{"compound": "K2AuAsS4", "space_group": "P21/m", "system": "neutral S-on-Au antisite, 32-atom cell, from the pure elements", "method": "r2SCAN+D3(BJ)-ATM", "remark": "doubtful: it includes the strain energy of another functional's geometry", "formation energy [eV]": 0.99}
{"compound": "Y3TiGa12", "space_group": "P4/mmm", "system": "neutral Ti-on-Y antisite (site 1 of 2), 32-atom cell, from the pure elements", "method": "DFT (LDA)", "remark": "doubtful: it includes the strain energy of another functional's geometry", "formation energy [eV]": 1.47}
{"compound": "CrAu6In", "space_group": "P4/mmm", "system": "neutral Au-on-In antisite, 32-atom cell, from the pure elements", "method": "AM05", "remark": "not the ground state; doubtful: it includes the strain energy of another functional's geometry", "formation energy [eV]": 0.46}
{"compound": "Zr2TiMoC4", "space_group": "C2/m", "system": "neutral Ti vacancy, 32-atom cell, from the pure elements", "method": "PET-OMat-S (machine-learned potential)", "formation energy [eV]": 6.65}
{"compound": "monoclinic CoCu5Al4", "space_group": "C2/m", "system": "V_Cu⁰ (next to 6 Al and 4 Cu), 30-atom cell, from the pure elements", "method": "DFT-PBEsol", "formation energy [eV]": 1.14}
{"compound": "tetragonal NbCrNi14", "space_group": "P4/mmm", "system": "V_Ni⁰ (site 3 of 5), 32-atom cell, from the pure elements", "method": "DFT-PBEsol", "formation energy [eV]": 1.95}
{"compound": "triclinic ordered InP0.5Sb0.5", "space_group": "P1", "system": "Sb_In⁰ (site 2 of 4), 32-atom cell, from the pure elements", "method": "DFT (LDA)", "remark": "doubtful: it includes the strain energy of another functional's geometry", "formation energy [eV]": 1.39}
{"compound": "tetragonal Sr2Pt4NiSi3", "space_group": "P-4m2", "system": "Pt_Si⁰ (4-fold site), 30-atom cell, from the pure elements", "method": "DFT-PBEsol", "formation energy [eV]": 0.82}
{"compound": "La3NPBi", "space_group": "P21/m", "system": "neutral La vacancy (5-fold site), 24-atom cell, from the pure elements", "method": "PET-MAD-S 1.6 (machine-learned potential)", "formation energy [eV]": 4.60}
{"compound": "rhombohedral AlB3P4", "space_group": "R3m", "system": "B_P⁰ (site 3 of 4), 32-atom cell, from the pure elements", "method": "PET-OMAD-S+D3(BJ) (machine-learned potential)", "formation energy [eV]": 0.86}
{"compound": "cubic CaTcF6", "space_group": "Fm-3m", "system": "V_Ca⁰, 32-atom cell, from the pure elements", "method": "DFT (LDA)", "formation energy [eV]": 8.11}
{"compound": "orthorhombic SnSi5C3Ge3", "space_group": "Pmm2", "system": "V_C⁰ (site 3 of 3), 48-atom cell, from the pure elements", "method": "SG4", "remark": "doubtful: it includes the strain energy of another functional's geometry", "formation energy [eV]": 0.36}
{"compound": "trigonal Zr6RuBi2", "space_group": "P31m", "system": "V_Bi⁰, 27-atom cell, from the pure elements", "method": "DFT-HSE06", "remark": "doubtful: it includes the strain energy of another functional's geometry", "formation energy [eV]": 3.85}
{"compound": "Sc5Cu2", "space_group": "C2/c", "system": "neutral Cu interstitial, 28-atom cell, Cu-rich", "method": "OFR2", "remark": "doubtful: it includes the strain energy of another functional's geometry", "formation energy [eV]": -0.02}
{"compound": "NbPtCu4", "space_group": "F-43m", "system": "neutral Pt vacancy, 24-atom cell, from the pure elements", "method": "DFT-HSE06", "remark": "doubtful: it includes the strain energy of another functional's geometry", "formation energy [eV]": 4.08}
{"compound": "monoclinic Mg3CdSn2O8", "space_group": "C2/m", "system": "V_Mg⁰ (4-fold site), 28-atom cell, from the pure elements", "method": "MACE-MPA-0 (machine-learned potential)", "formation energy [eV]": 7.53}
{"compound": "monoclinic CaSb2O4", "space_group": "C2/m", "system": "H_i⁰, 28-atom cell, from the pure elements", "method": "r2SCAN+D3(BJ)", "remark": "doubtful", "formation energy [eV]": 1.29}
{"compound": "tetragonal Ca2Pt3NiGe4", "space_group": "P-4m2", "system": "V_Pt⁰ (4-fold site), 30-atom cell, from the pure elements", "method": "DFT-r2SCAN", "formation energy [eV]": 1.58}
{"compound": "orthorhombic Zr2ZnSi", "space_group": "Amm2", "system": "V_Si⁰, 28-atom cell, from the pure elements", "method": "DFT-r2SCAN", "formation energy [eV]": 3.77}
{"compound": "HfTa3C4", "space_group": "Cmmm", "system": "neutral Ta-on-Hf antisite, 32-atom cell, from the pure elements", "method": "DFT-r2SCAN", "formation energy [eV]": 1.02}
{"compound": "tetragonal LiLa2CuO2S2", "space_group": "P-4m2", "system": "V_La⁰, 32-atom cell, from the pure elements", "method": "DFT-PBEsol", "formation energy [eV]": 10.30}
{"compound": "tetragonal Fe2CoPt9", "space_group": "P4/mmm", "system": "V_Co⁰, 48-atom cell, from the pure elements", "method": "DFT-PBEsol", "remark": "not the ground state", "formation energy [eV]": 0.63}
{"compound": "In8P3Sb5", "space_group": "R3m", "system": "neutral In vacancy (site 8 of 8), 48-atom cell, from the pure elements", "method": "mBEEF", "remark": "doubtful: it includes the strain energy of another functional's geometry", "formation energy [eV]": 3.04}
{"compound": "tetragonal Y2RuIr3Ga4", "space_group": "P-4m2", "system": "V_Ga⁰ (site 2 of 3), 30-atom cell, from the pure elements", "method": "DFT-r2SCAN", "formation energy [eV]": 1.47}